Within mBEEF, tetragonal Co₃CuNi₄ in P4/mmm, No. 123 (with the lattice vectors of Co₃CuAl₄) is found to have a density of electronic states g(E) within roughly 0.2 eV on either side of the Fermi level of 0.953 states/eV per atom, a spin polarization near E_F of -66.66 % and a largest local magnetic moment (spin contribution) of 2.044 μ_B.
Pd2Rh2Cu in Cmcm was studied in hybrid DFT (HSE06), where its density of electronic states g(E) within roughly 0.2 eV on either side of the Fermi level equals 0.992 states/eV per atom.
Within LAK, rhombohedral AgInSeTe in R3m, No. 160 ((0001) biaxial strain, ε = -2.4%) is found to have a density of electronic states g(E) within roughly 0.2 eV on either side of the Fermi level of 0.231 states/eV per atom.
Ti5In2 in C2/m (-3% uniaxial strain along [001]) was studied in DFT (r2SCAN), where its density of electronic states g(E) within roughly 0.2 eV on either side of the Fermi level equals 0.921 states/eV per atom, its strain-induced change in total energy equals 5.776 meV/atom and its σ (uniaxial, tension positive) equals -3.065 GPa.
hexagonal TiPo in P6₃/mmc, No. 194 was studied in hybrid DFT (HSE06), where its density of electronic states g(E) within roughly 0.2 eV on either side of the Fermi level equals 0.443 states/eV per atom and its mean carrier speed at the Fermi energy equals 2.630 10⁵ m/s.
orthorhombic LaIrPd in Imma, No. 74 ((001) biaxial strain, ε = +1.5%) was studied in vdW-DF, where its density of electronic states g(E) within roughly 0.2 eV on either side of the Fermi level equals 0.619 states/eV per atom.
Within r2SCAN-L, hexagonal Ti₃Co₂Au₃ in P6̄2m, No. 189 (+2.25% shear deformation between [112̄0] and [0001]) is found to have a density of electronic states g(E) within roughly 0.2 eV on either side of the Fermi level of 0.735 states/eV per atom.
tetragonal Mg₄GaPb₅ in P4/mmm, No. 123 was studied in TPSS, where its density of electronic states g(E) within roughly 0.2 eV on either side of the Fermi level equals 0.433 states/eV per atom.
hexagonal palladium monosilicide (PdSi) in P6₃/mmc, No. 194 (P = 3 GPa) was studied in revTPSS, where its density of electronic states g(E) within roughly 0.2 eV on either side of the Fermi level equals 0.372 states/eV per atom, its mean carrier speed at the Fermi energy equals 8.399 10⁵ m/s and its enthalpy with the Pnma phase taken as zero equals 207.2 meV/atom.
tetragonal Ti₆MnCo in I4/mmm, No. 139 (P = 3 GPa) was studied in DFT (PBEsol), where its density of electronic states g(E) within roughly 0.2 eV on either side of the Fermi level equals 1.149 states/eV per atom.
Within SOGGA, tetragonal Al₅N₃Sb₂ in I4/mmm, No. 139 (remark: doubtful: it relaxed to a cell whose proportions differ from the given one's by over 8%) is found to have a density of electronic states g(E) within roughly 0.2 eV on either side of the Fermi level of 0.371 states/eV per atom.
tetragonal La₂Ni₃ZnSb₄ in P4̄m2, No. 115 was studied in BLYP (remark: doubtful: the average over energy may be far from the value at the Fermi level itself, and can even change the other way), where its density of electronic states g(E) within roughly 0.2 eV on either side of the Fermi level equals 0.409 states/eV per atom.
hexagonal V₆CuTeSe in P6̄, No. 174 was studied in DFT (PBEsol), where its density of electronic states g(E) within roughly 0.2 eV on either side of the Fermi level equals 0.892 states/eV per atom.
Within WC, orthorhombic TiCuPt₃Al in Amm2, No. 38 is found to have a density of electronic states g(E) within roughly 0.2 eV on either side of the Fermi level of 0.593 states/eV per atom.
TbCuAs2 in P4/nmm (+1.5% biaxial strain in the (001) plane, other dimensions held) was studied in DFT (r2SCAN), where its density of electronic states g(E) within roughly 0.2 eV on either side of the Fermi level equals 1.244 states/eV per atom, its spin polarization near E_F equals -77.72 %, its largest local magnetic moment (spin contribution) equals 5.978 μ_B, its strain-induced change in total energy equals 5.823 meV/atom and its mean biaxial stress (tension positive) equals 3.178 GPa.
Mo₂GaC MAX phase (-0.8% [0001] uniaxial strain) was studied in DFT-LDA, where its density of electronic states g(E) within roughly 0.2 eV on either side of the Fermi level equals 0.573 states/eV per atom.